First-principles data

| compound | symmetry | theory | density of electronic states g(E) within roughly 0.4 eV on either side of the Fermi level [states/eV per atom] |
|---|---|---|---|
| In2Al4N5As | Cm | SOGGA11 | 0.052 |